DFT results

Task: estimate the HSE06-D3(BJ)//r2SCAN+rVV10 result for the etch step (*O)3Si(OH) + HF(g) → (*O)3SiF + H2O(g) (HF replacing OH) on hydroxylated (101) surface of α-cristobalite SiO2 with 4.9 single silanol groups nm⁻² (1.63 nm² surface cell) (remark: r2SCAN+rVV10 missed its lab check on barriers).
Answer: activation barrier (from the adsorbed state) 1.30 eV, transition-state energy (relative to the separated reactants) 0.64 eV and reverse barrier (from the adsorbed products) 1.23 eV

Task: estimate the HSE06-D3(BJ)//r2SCAN+rVV10 result for the reaction N-Si(SiCl3)Cl2* + H → N-Si(SiCl3)Cl* + HCl (ligand's removal by a hydrogen atom; following N-H* + Si2Cl6 → N-Si(SiCl3)Cl2* + HCl; the grafted Si is bonded to one NH of the surface; SiCl3 = trichlorosilyl) on β-Si3N4(0001) surface with 6.0 NH2/nm² and 6.0 NH/nm² (1.50 nm² surface cell) (remark: not checked against measurements).
Answer: activation barrier (from the adsorbed state) 0.59 eV, transition-state energy (relative to the separated reactants) 0.57 eV, reverse barrier (from the adsorbed products) 0.61 eV and overall barrier (largest rise from any state to a later one, desorption included) 0.59 eV

Q: What does HSE06-D3(BJ)//r2SCAN+rVV10 give for the reaction phenol → OPh* + H* (by O-H scission) on non-crystalline Al2O3 with 7.2 surface OH groups per square nanometer (1.11 nm² supercell) (remark: r2SCAN+rVV10 missed its lab check on barriers; a lower path may exist; includes a surface proton's move; one patch of a glass that a learned potential made; the slab has a lower form)?
A: The activation barrier (from the adsorbed state) is 0.91 eV.

Q: What does rev-vdW-DF2//r2SCAN+rVV10 give for the reaction C (second layer) + Ge (top layer) → C (top layer) + Ge (second layer) (direct exchange between the top two layers; the two bonded atoms swap places directly, with no adatom or vacancy to help) on H-terminated Ge(001)-(2×1) (2.56 nm² surface cell) (remark: not checked against measurements; a structure isn't fully relaxed; the path was followed in a higher electronic state)?
A: The activation barrier is 2.48 eV, the reverse barrier is 3.30 eV and the overall barrier (largest rise from any state to a later one) is 2.63 eV.

Task: estimate the rev-vdW-DF2//r2SCAN+rVV10 result for the reaction C5H13O2Si* → C3H7* + C2H6O2Si* at a full inhibitor layer of trimethoxy(propyl)silane (bound by Si(nPr)(OMe)3 → SiC5H13O2* + CH2O* + ½ H2; 2.0 per nm²) on clean W(110) (1.48 nm² supercell) (remark: r2SCAN+rVV10 missed its lab check on layers' densities and losses; an unconfirmed saddle).
Answer: activation barrier 1.29 eV

Task: estimate the HSE06-D3(BJ)//r2SCAN+rVV10 result for the reaction SiH2* → Si* + H2(g) (elimination from an adsorbed fragment; the group's H leaves with one of its own H atoms) bridging neighbouring atoms of two dimers in one row (Si and Si) on Si(001)-(2×1) with no spectator adsorbates around the reaction site (2.36 nm² surface cell) (remark: not checked against measurements; the reference surface relaxed to a lower form).
Answer: activation barrier 1.99 eV and reverse barrier (from the adsorbed products) 0.73 eV

Task: estimate the RPBE//r2SCAN+rVV10 result for the reaction MoCl5 → MoCl4* + Cl* on amorphous-like RuO2 layer on Ru(0001) with 3.8 surface OH per nm² (modelling Ru's native oxide) (1.57 nm² supercell) (remark: r2SCAN+rVV10 missed its lab check on barriers; a lower path may exist; includes a change of the surface's moments; includes a rearrangement of the surface; its electronic state is in doubt; one patch of a glass that a learned potential made; other bonds change too).
Answer: activation barrier (from the adsorbed state) 0.38 eV

Task: estimate the r2SCAN+rVV10 result for the etch step *AlF + *NH + HCl(g) → *AlF-Cl + *NH-H (HCl splitting its H-Cl bond over AlF and NH) on AlN(10-10) with each surface Al terminated by one F and each surface N by one H (0.93 nm² surface cell) (remark: not checked against measurements).
Answer: activation barrier (from the adsorbed state) 2.20 eV, transition-state energy (relative to the separated reactants) 1.77 eV and reverse barrier 0.20 eV

Task: estimate the optB88-vdW//r2SCAN+rVV10 result for the reaction Ru(EtCp)(dmpd) → Ru(dmpd)* + EtCp* (Ru(EtCp)(dmpd) = (2,4-dimethylpentadienyl)(ethylcyclopentadienyl)ruthenium) at a full inhibitor layer of trimethoxy(propyl)silane (bound by Si(nPr)(OMe)3 → SiC5H13O2* + CH3O*; 1.7 per nm²) on clean TiN (100) facet (1.78 nm² supercell) (remark: not checked against measurements; from a constrained structure, not a true saddle; its electronic state is in doubt).
Answer: activation barrier (from the adsorbed state) 3.30 eV

Task: estimate the ωB97M-V//r2SCAN+rVV10 with a CCSD(T) cluster correction result for the reaction Si-H* + ZrCl4 → Si-ZrCl3* + HCl (ligand exchange on a hydrogen-ended surface) on Si0.5Ge0.5(100)-(2×1), with one H on each dimer atom (1.22 nm² cell) (remark: not checked against measurements; one random arrangement of the alloy).
Answer: activation barrier (from the adsorbed state) 1.75 eV, transition-state energy (relative to the separated reactants) 1.13 eV, reverse barrier (from the adsorbed products) 0.23 eV and overall barrier (largest rise from any state to a later one, desorption included) 1.87 eV

Task: estimate the HSE06-D3(BJ)//r2SCAN+rVV10 result for the ligand transfer F* + Hhfac → hfac* + HF, which hands hfac to a top Hf atom (originally bonded to 6 F) on (100) facet of HfF4 (1.52 nm² surface cell) (remark: r2SCAN+rVV10 missed its lab check on barriers).
Answer: activation barrier (from the adsorbed state) 0.62 eV, transition-state energy (relative to the separated reactants) -0.63 eV, reverse barrier (from the adsorbed products) 0.36 eV and overall barrier (largest rise from any state to a later one, desorption included) 0.63 eV

Task: estimate the HSE06-D3(BJ)//r2SCAN+rVV10 result for the reaction O-H* + Hf(OtBu)4 → O-Hf(OtBu)3* + tBuOH (Hf(OtBu)4 = tetrakis(tert-butoxo)hafnium) on hydroxylated m-ZrO2(-111) with 4.5 bridging OH/nm² (1.33 nm² supercell) (remark: r2SCAN+rVV10 missed its lab check on barriers; includes a rearrangement of the surface).
Answer: activation barrier (from the adsorbed state) 0.52 eV

Task: estimate the r2SCAN+rVV10 result for the ligand transfer F* + TiCl4 → Cl* + TiFCl3, which hands Cl to a top Hf atom (originally bonded to 5 F and 3 O; already with 1 Cl in place of as many F) on fluorinated m-HfO2(-111), F areal density 18.3 × 10¹⁴ cm⁻² (1.31 nm² surface cell) (remark: this method missed its lab check on barriers; the saddle may be that of another motion; the starting surface has a lower form; the surface is metastable, as it has a lower form).
Answer: activation barrier (from the adsorbed state) 0.38 eV, transition-state energy (relative to the separated reactants) -0.22 eV and reverse barrier (from an intermediate) 0.05 eV

Q: What does rev-vdW-DF2//r2SCAN+rVV10 give for the reaction P (second layer) + Si (top layer) → P (top layer) + Si (second layer) (direct exchange between the top two layers; the two bonded atoms swap places directly, with no adatom or vacancy to help) on biaxially strained (+3.0%) clean Si(001)-(2×1) (2.51 nm² surface cell) (remark: not checked against measurements; a bare dimer is flat rather than buckled in some state; on this stretched face a flat dimer may be lower)?
A: The activation barrier is 1.24 eV and the reverse barrier is 1.70 eV.

Q: What does r2SCAN on r2SCAN+rVV10 geometries give for the reaction Al-O + H2O → Al-OH + H-O of one molecule with one Al-O bond in vitreous HfAl2O5 (for cleavage of one typical Al–O bond of length 1.75 Å, Al center bound to 4 O, departing O bound to 1 Al and 2 Hf, angles at O of 96° and 126° to the bond) (remark: barely checked against measurements; a learned potential made the glass; other bonds change too; probably about 0.2 eV too low, to judge by coupled cluster on molecules; the search is unsure in glasses with a metal; the attacked bond doesn't fully break)?
A: The activation barrier (from the molecule's lowest state beside the bond) is 0.84 eV.

Q: What does optB88-vdW//r2SCAN+rVV10 give for the reaction HfCp(OMe)3 → C8H13HfO3* + H* (by C-H scission; HfCp(OMe)3 = (cyclopentadienyl)trimethoxohafnium) on clean Ru(0001) (1.01 nm² supercell) (remark: r2SCAN+rVV10 missed its lab check on barriers; crowded by its periodic images)?
A: The activation barrier (from the adsorbed state) is 0.65 eV and the transition-state energy (relative to the separated reactants) is -1.82 eV.